At the DFT-PBEsol level, C_i^{0} in Zr3B4 (No. 71) (35-atom cell) shows a density of states within about 0.4 eV of the Fermi level of 0.343 states/eV per atom.
At the DFT-PBEsol level, Pb_Sn (4-fold site) in SrMg2Sn2 (No. 67) (1 in 12) shows a density of states within about 0.4 eV of the Fermi level of 0.217 states/eV per atom.